Ba6IrBi2 [P21/c]
functional: r2SCAN+rVV10
density of states at the Fermi level: 0.24 per eV per atom

Sc<sub>2</sub>ZrRh<sub>3</sub>Ge<sub>3</sub> [Amm2]
functional: DFT (r2SCAN)
density of states at the Fermi level: 0.49 per eV per atom

Y<sub>2</sub>PtSn<sub>4</sub> [Amm2]
functional: DFT (r2SCAN)
density of states at the Fermi level: 0.29 per eV per atom

ThNiPH [P4/nmm]
functional: DFT (r2SCAN)
density of states at the Fermi level: 0.093 per eV per atom